First-principles data

With r2SCAN + spin-orbit coupling, we obtain for NaSrMg2F7 in Imma a spin splitting of the valence band of 0.00 meV, a k-linear spin-splitting coefficient of the valence band of 0.00 eV Å, a conduction-band spin splitting of 0.00 meV and a spin-splitting parameter α of the conduction band of 0.00 eV Å.

With r2SCAN + spin-orbit coupling, we obtain for CdKCsBr$_{4}$ in No. 11 a spin splitting of the valence band of 0.00 meV, a k-linear spin-splitting coefficient of the valence band of 0.00 eV Å, a conduction-band spin splitting of 0.00 meV and a spin-splitting parameter α of the conduction band of 0.00 eV Å.